DFT results

SG4 predicts that a Cl2Li(100) slab (P-1) (film thickness 14.0 Å) has an E_vac − E_CBM of 4.15 eV.
r2SCAN meta-GGA predicts that the (10-11) surface of alpha-quartz GeO2 (P3121) (13.8 Å film) has an E_vac − E_CBM of 6.79 eV.
optB88-vdW predicts that an isolated sheet of I4InLiO12 (P-1) (N = 2 layers) has an E_vac − E_CBM of 3.91 eV.
DFT (PBEsol) predicts that a FSeTl3(010) slab (P2_1/m) (film thickness 8.4 Å) has an E_vac − E_CBM of 2.89 eV.
HSE06+D3 gives a sheet of SiTe (Cmc21) (2 layers) an E_vac − E_CBM of 3.73 eV.
HSE06 hybrid DFT gives the (110) surface of InTaO3 (C2/m) (12.5 Å film) an E_vac − E_CBM of 3.52 eV.
r²SCAN+D3(BJ) gives an isolated sheet of SSb2SeTe (Cm) (N = 2 layers) (remark: doubtful) an E_vac − E_CBM of 5.14 eV.
DFT (PBEsol) predicts that the (100) surface plane of MgSeO3 (magnesium selenite) (Pnma) (film thickness 11.8 Å) has an E_vac − E_CBM of 3.47 eV.
HSE12s+SOC gives an AlGaSSe2(010) slab (Cc) (film thickness 5.7 Å) an E_vac − E_CBM of 3.94 eV.
r2SCAN meta-GGA gives an isolated sheet of HfS9SeSn4 an E_vac − E_CBM of 5.60 eV.
HSE12s gives a slab model of the (100) surface of AsBa2MgSb (≈10-Å-thick layer with the outermost Ba substituted by Ca, indices in the ordered crystal's lattice basis) an E_vac − E_CBM of 2.71 eV.
MS0 gives an Au2BaS4Sn(010) slab (I222) (film thickness 3.8 Å) an E_vac − E_CBM of 3.63 eV.
HSE06 hybrid DFT gives a slab model of the (010) surface of Al2As3B (~11 Å thick, indexed on the ordered crystal's axes) an E_vac − E_CBM of 3.84 eV.
HSE06 hybrid DFT gives an AsGa4InSb4(010) slab (Cm) (film thickness 4.3 Å) an E_vac − E_CBM of 3.63 eV.
DFT-LDA gives an isolated sheet of MoS2Te2W (Pm) (thickness 1 layer) an E_vac − E_CBM of 3.90 eV.
PBEsol+U+SOC gives the (100) surface plane of PuOCl (plutonium oxychloride) (P4/nmm) (film thickness 9.8 Å) (remark: doubtful: the run may have ended in a false, metastable or unconverged electronic or spin state) an E_vac − E_CBM of 1.96 eV.
HSE06 hybrid DFT predicts that the (11-20) surface of ZnInPS (R3m) (12.0 Å film) has an E_vac − E_CBM of 3.66 eV.
PBEsol+D3(BJ) predicts that a Hg2MgSe5Zn2(100) slab (I-4m2) (film thickness 4.2 Å) has an E_vac − E_CBM of 3.92 eV.
r²SCAN+SOC predicts that an InS2Se2Ta2(100) slab (Imm2) (film thickness 6.8 Å) has an E_vac − E_CBM of 4.42 eV.
r2SCAN meta-GGA predicts that an As2Ca(010) slab (Pnma) (film thickness 7.6 Å) has an E_vac − E_CBM of 3.02 eV.
DFT (PBEsol) gives the neutral V_{S} defect (next to 1 Pt and 2 Sn) in a sheet of PtS6Sn2 (27-atom simulation cell) (remark: doubtful) an E_vac − E_CBM of 4.84 eV.
r2SCAN meta-GGA predicts that a monoclinic hafnium oxide(100) slab (film thickness 15.1 Å) has an E_vac − E_CBM of 3.28 eV. When HfO2 (phase not stated) is measured, the electron affinity is 2.5 eV.
DFT (PBEsol) gives a Cd3Te4Zn(110) slab (Pmc2_1) (film thickness 8.6 Å) an E_vac − E_CBM of 3.79 eV.
HISS+SOC predicts that an isolated sheet of GeS5Se5Sn4 (Cm) (N = 2 layers) (remark: doubtful) has an E_vac − E_CBM of 5.72 eV.